Simulation summary

silver indium diselenide in R3̄m, No. 166, ion: Ag, by: vacancy by the learned potential PET-MAD (on structures that it relaxed and DFT didn't) -> Ag vacancy migration barrier from a machine-learned potential 0.36 eV